First-principles data

Formula & Case & Method & Remark & on-site force constant of Mg along the softest direction [eV/Å²] & on-site force constant of Mg along the intermediate principal axis [eV/Å²] & Mg self-force constant along the stiffest principal axis [eV/Å²] \\
\hline
rutile O$_{2}$Sn & substitutional Mg on the Sn site (MgSn), -1 charge state with 1 unpaired e⁻ & DFT (r2SCAN) & sensitive to a small gap between the defect's levels & 6.7 & 8.4 & 11.3 \\